At the HSE06+D3(BJ) level, ZrHf2S2Se4 [No. 12] shows an E_form of -1.6 eV atom⁻¹.

At the MS1 level, In4N2PBi [No. 156] shows an E_form of 0.2 eV atom⁻¹.

According to r2SCAN meta-GGA, Mo2Ti2C3 [No. 12] has an E_form of -0.7 eV atom⁻¹.

According to r2SCAN meta-GGA, AgNaF2 [No. 11] has an E_form of -2.0 eV atom⁻¹.

According to rSCAN, ZrPdTe4 [P-3m1] has an E_form of -0.7 eV atom⁻¹.

According to r2SCAN meta-GGA, Pt3Au2 [P-3m1] has an E_form of 0.1 eV atom⁻¹.

According to r2SCAN meta-GGA, Ga3NPAs [No. 44] has an E_form of -0.3 eV atom⁻¹.

At the PET-MAD-S 1.6 (machine-learned potential) level, MgPb4Se2S3 [Imm2] shows an E_form of -0.8 eV atom⁻¹.

According to r2SCAN-L, Al6WNbTi4 [No. 12] has an E_form of -0.4 eV atom⁻¹.

At the HSE06+D3(BJ) level, LaCl2I [R-3m] shows an E_form of -2.4 eV atom⁻¹.

At the MACE-MPA-0 (machine-learned potential) level, CsRb2CeCl6 [R3] shows an E_form of -2.2 eV atom⁻¹.

According to r2SCAN meta-GGA, BeBaSbH [No. 156] has an E_form of -0.8 eV atom⁻¹.

At the HSE06 hybrid DFT level, Sc2SbSe [No. 123] shows an E_form of -1.4 eV atom⁻¹.

According to PET-MAD-S 1.6 (machine-learned potential), Au2B2STe2Se [No. 5] has an E_form of 0.0 eV atom⁻¹.

At the DFT (PBEsol) level, LaRu [P63/mmc] shows an E_form of -0.1 eV atom⁻¹.

At the DFT-LDA level, ordered WSi0.5Ge0.5 [No. 65] (remark: doubtful: it includes the strain energy of another functional's geometry) shows an E_form of 0.3 eV atom⁻¹.

Experiment gives Al2O3 (α (corundum), R-3c) a formation enthalpy of -1669.8 kJ/mol (298 K). According to DFT (PBEsol), Al2O3 [R3m] has an E_form of -3.0 eV atom⁻¹.

At the r2SCAN meta-GGA level, SnSrO2 [No. 59] shows an E_form of -2.2 eV atom⁻¹.

At the r2SCAN meta-GGA level, Ga2Al2GeO8 [No. 12] shows an E_form of -2.5 eV atom⁻¹.

At the PET-OMat-S (machine-learned potential) level, YNiSi [P63/mmc] shows an E_form of -0.8 eV atom⁻¹.

At the vdW-DF2 level, Ir2CaO6 [No. 162] (remark: doubtful: it includes the strain energy of another functional's geometry) shows an E_form of -1.6 eV atom⁻¹.

At the r2SCAN+D3(BJ)-ATM level, TaSi5C6 [No. 156] shows an E_form of -0.2 eV atom⁻¹.

According to r2SCAN meta-GGA, SnPb4Se2Te3 [No. 160] has an E_form of -0.5 eV atom⁻¹.

According to DFT (PBEsol), PbSbO2Br [No. 107] has an E_form of -1.3 eV atom⁻¹.